{"compound": "Au₂GdSr₂", "space_group": "#58", "method": "PBE+U", "formation enthalpy [eV/atom]": -0.61}
{"compound": "AgMg₂Li", "space_group": "#225", "method": "vdW-DF-C09", "formation enthalpy [eV/atom]": -0.20}
{"compound": "AlVNiO₄", "space_group": "#74", "method": "PBE+U", "formation enthalpy [eV/atom]": -2.46}
{"compound": "rock-salt GaTe", "method": "PBEsol+D3(BJ)", "remark": "doubtful: it includes the strain energy of another functional's geometry", "formation enthalpy [eV/atom]": -0.23, "experimental value": "GaTe (C2/m): formation enthalpy = -78 kJ/mol (298 K, calorimetry)"}
{"compound": "PtRuMn₆N₂", "space_group": "#123", "method": "GGA-PBE", "remark": "doubtful: it includes the strain energy of another functional's geometry", "formation enthalpy [eV/atom]": -0.36}
{"compound": "Pd₂MnSb", "space_group": "#221", "method": "TPSS", "remark": "doubtful: it includes the strain energy of another functional's geometry", "formation enthalpy [eV/atom]": -0.29}
{"compound": "Sn₂Rb₂H₅Br", "space_group": "#123", "method": "GGA-PBE", "formation enthalpy [eV/atom]": -0.13}
{"compound": "InAuCa₆", "space_group": "#12", "method": "r2SCAN+rVV10", "remark": "doubtful: it includes the strain energy of another functional's geometry", "formation enthalpy [eV/atom]": -0.29}